DFT results

We ran r2SCAN with spin–orbit coupling on NaTlGa2Te4 in I422 and found that its energy separation of the spin-split valence bands is 4 meV and its spin splitting of the conduction band is 82 meV.